First-principles data

Task: estimate the G₀W₀@r2SCAN, with spin-orbit coupling where it matters, at 300 K result for LaTa3O9 [Pmmm] (start: r²SCAN, carriers: electrons).
Answer: G0W0 electron density-of-states effective mass 1.27 m₀

Q: What does G₀W₀@r2SCAN, with spin-orbit coupling where it matters, at 300 K give for Pd2HfSe2S4 [P-3m1] (start: r²SCAN, carriers: electrons)?
A: The G0W0 electron density-of-states effective mass is 3.72 m₀.

Task: estimate the G₀W₀@r2SCAN, with spin-orbit coupling where it matters, at 300 K result for KNaNb2Se4 [P-3m1] (start: r²SCAN, carriers: electrons).
Answer: G0W0 electron density-of-states effective mass 2.60 m₀

Task: estimate the G₀W₀@r2SCAN, with spin-orbit coupling where it matters, at 300 K result for Nb2Se9 [P-1].
Answer: G0W0 electron density-of-states effective mass 2.62 m₀